Calculated properties

DFT (r2SCAN) run on BiAm₃Sn₄O₁₄ in No. 166 finished: average Bader charge of Bi = 1.99 e, average Bader charge of Am = 2.11 e, average Bader charge of Sn = 2.57 e, average Bader charge of O = -1.33 e
DFT (r2SCAN) run on HfPd₆Cu₅ in No. 65 finished: average Bader charge of Hf = 1.83 e, average Bader charge of Pd = -0.44 e, average Bader charge of Cu = 0.17 e
r2SCAN+rVV10 run on SrSnBi in No. 8 finished: average Bader charge of Sr = 1.36 e, average Bader charge of Sn = -0.63 e, average Bader charge of Bi = -0.73 e
r2SCAN+rVV10 run on CsBiBeTe₃ in No. 11 finished: average Bader charge of Cs = 0.78 e, average Bader charge of Bi = 0.87 e, average Bader charge of Be = 1.54 e, average Bader charge of Te = -1.06 e
r2SCAN+U run on CuP₂O₆ in No. 15 finished: average Bader charge of Cu = 1.37 e, average Bader charge of P = 3.89 e, average Bader charge of O = -1.52 e
DFT (r2SCAN) run on La₇NiRh₄ in No. 8 finished: average Bader charge of La = 1.19 e, average Bader charge of Ni = -1.43 e, average Bader charge of Rh = -1.72 e
DFT (r2SCAN) run on BaCaSn in No. 186 finished: average Bader charge of Ba = 1.12 e, average Bader charge of Ca = 1.29 e, average Bader charge of Sn = -2.41 e
DFT (r2SCAN) run on Pr₂MgNi₂ in No. 127 finished: average Bader charge of Pr = 1.14 e, average Bader charge of Mg = 0.78 e, average Bader charge of Ni = -1.53 e
DFT (r2SCAN) run on Ba₂MgAu₃Ga₄ in No. 115 finished: average Bader charge of Ba = 1.27 e, average Bader charge of Mg = 1.41 e, average Bader charge of Au = -1.17 e, average Bader charge of Ga = -0.11 e
DFT (r2SCAN) run on MnPtSi in No. 62 finished: average Bader charge of Mn = 0.89 e, average Bader charge of Pt = -1.65 e, average Bader charge of Si = 0.77 e
DFT (r2SCAN) run on HfRu2Zn in P4/mmm finished: average Bader charge of Hf = 1.60 e, average Bader charge of Ru = -0.88 e, average Bader charge of Zn = 0.15 e
DFT (r2SCAN) run on Ba₂RhPtGe in No. 129 finished: average Bader charge of Ba = 1.21 e, average Bader charge of Rh = -0.60 e, average Bader charge of Pt = -1.49 e, average Bader charge of Ge = -0.35 e